Simulation summary

| Formula | Symmetry | System | Functional | Remark | Result |
|---|---|---|---|---|---|
| CHC(C)O* → CCO* + CH* on Al/Ru-terminated RuAl(110) | - | - | r2SCAN+rVV10//rev-vdW-DF2 | the same calculation in rev-vdW-DF2 missed its lab check; the slab's lower magnetic state isn't used | activation barrier relative to the adsorbed reactant 0.13 eV |
| hafnium orthosilicate | #141 | complex of O-site F and Hf-site La, charge -1, spin 1/2, about Cs symmetry, nucleus: Si with 4 O at 1.64 to 1.68 Å, 2.87 Å from the atom with the most spin | PBEsol on HSE06 geometries | this charge is never the stable one | integrated spin magnetization in the atom's Voronoi volume 0.117 electrons |
| six-coordinate site of α-AlF3(01-12) | - | reaction Al(acac)* + F* + Sn(acac)2(g) → Al(acac)2* + SnF(acac)(g) at a top Al atom (originally bonded to 6 F), 1.92 nm² cell | HSE06-D3(BJ)//r2SCAN+rVV10 | not checked against measurements; a state may be metastable | energy of reaction for ligand uptake -0.12 eV |
| cubic diamond (carbon) | - | complex of a substitutional Mg atom and a substitutional Sn atom, charge -1, spin 1/2, about C1 symmetry, nucleus: C with 4 C at 1.47 to 1.57 Å, 2.38 Å from the atom with the most spin | DD-PBE0 on HSE06 geometries | - | isotropic ¹³C hyperfine coupling constant 17.0 MHz; b(¹³C) (where A∥ = a + 2b) 1.29 MHz; integrated spin magnetization in the atom's Voronoi volume 0.014 electrons |